Computed values

Within LAK on r2SCAN geometries, an In atom (bonded to 6 O at 2.10 to 2.26 Å) in low-density amorphous InGaZnO4 (5.53 g/cm³) (non-defective cell, melt-quench realization 1) (remark: such values missed their lab check, which had only other elements; a learned potential made the glass) is found to have a ¹¹⁵In nuclear quadrupole coupling constant (C_Q) of 185 MHz. An In atom (bonded to 5 O at 2.08 to 2.27 Å) in amorphous InGaZnO_x (In/Ga/Zn molar ratio 1/1/2) (non-defective cell, melt-quench realization 3) was studied in r2SCAN with semicore states (remark: such values missed their lab check, which had only other elements; a learned potential made the glass), where its ¹¹⁵In nuclear quadrupole coupling constant (C_Q) equals -120 MHz. Within LAK on r2SCAN geometries, an In atom (with a share of the trapped electrons; neighbours O at 2.13, 2.21 and 2.46 Å; nearest metal Ga at 2.89 Å; 3.28 Å from the defect) at interstitial H (charge -1; as a hydroxyl; nearest metals Ga at 2.4 Å, Zn at 2.6 Å, In at 2.7 Å, Ga at 2.8 Å and In at 2.9 Å) in amorphous InGaZnO_x (In/Ga/Zn molar ratio 3/2/1) (remark: such values missed their lab check, which had only other elements; a learned potential made the glass; it may ionize in a larger cell; metals trap two of the electrons, and in HSE06 such forms are almost never as stable as charge +1; the sign means little, as η is near 1) is found to have a ¹¹⁵In nuclear quadrupole coupling constant (C_Q) of -305 MHz and an asymmetry ηQ of the quadrupole coupling tensor of 0.95. Within HSE06 on r2SCAN geometries, an In atom (bonded to 6 O; 2.63 Å from the defect) at interstitial H (charge +1; as a hydroxyl; nearest metals In at 2.3 Å, Ga at 2.6 Å, In at 2.6 Å, In at 2.7 Å and Ga at 2.9 Å) in amorphous InGaZnO_x (In/Ga/Zn molar ratio 2/2/1) (remark: such values missed their lab check, which had only other elements; a learned potential made the glass) is found to have a ¹¹⁵In nuclear quadrupole coupling constant (C_Q) of -205 MHz. Within LAK on r2SCAN geometries, an In atom (with a share of the trapped electrons; neighbours O at 2.07, 2.13 and 2.32 Å; nearest metal In at 2.99 Å; 2.37 Å from the defect) at an O vacancy holding one H (charge -1; as H on metal; the missing O was bonded to 3 In; nearest metals In at 2.1 Å, In at 2.4 Å, In at 2.5 Å, In at 3.2 Å and In at 3.6 Å) in In2O3 with an amorphous structure (remark: such values missed their lab check, which had only other elements; a learned potential made the glass; it may ionize in a larger cell; metals trap two of the electrons, and in HSE06 such forms are almost never as stable as charge +1; includes a lasting rearrangement of the glass) is found to have a ¹¹⁵In nuclear quadrupole coupling constant (C_Q) of -393 MHz and an asymmetry ηQ of the quadrupole coupling tensor of 0.60. An In atom (with a share of the trapped electrons; neighbours O at 2.14, 2.14, 2.15 and 2.16 Å; nearest metal In at 3.13 Å; 1.84 Å from the defect) at an O vacancy (charge 0; the missing O was bonded to 3 In; nearest metals In at 1.8 Å, In at 2.3 Å, In at 2.3 Å, In at 3.1 Å and In at 3.6 Å) in amorphous InGaZnO_x (In/Ga/Zn molar ratio 10/1/1) was studied in r2SCAN (remark: such values missed their lab check, which had only other elements; a learned potential made the glass; it may ionize in a larger cell), where its ¹¹⁵In nuclear quadrupole coupling constant (C_Q) equals 229 MHz and its asymmetry ηQ of the quadrupole coupling tensor equals 0.63. Within HSE06 on r2SCAN geometries, an In atom (neighbours O at 2.16, 2.18, 2.32, 2.33 and 2.38 Å; H at 1.75 Å; nearest metal In at 3.20 Å; 1.75 Å from the defect) at interstitial H (charge -1; as H on metal; nearest metals In at 1.7 Å, In at 2.1 Å, In at 3.1 Å, Ga at 3.2 Å and Ga at 3.4 Å) in amorphous InGaZnO_x (In/Ga/Zn molar ratio 4/1/1) (remark: such values missed their lab check, which had only other elements; a learned potential made the glass; usually not the lowest form at this charge) is found to have a ¹¹⁵In nuclear quadrupole coupling constant (C_Q) of -397 MHz and an asymmetry ηQ of the quadrupole coupling tensor of 0.57. Within r2SCAN, an In atom (bonded to 5 O at 2.05 to 2.17 Å) in amorphous InGaZnO_x (In/Ga/Zn molar ratio 2/1/2) (non-defective cell, melt-quench realization 3) (remark: such values missed their lab check, which had only other elements; a learned potential made the glass; the sign means little, as η is near 1) is found to have a ¹¹⁵In nuclear quadrupole coupling constant (C_Q) of 125 MHz and an asymmetry ηQ of the quadrupole coupling tensor of 1.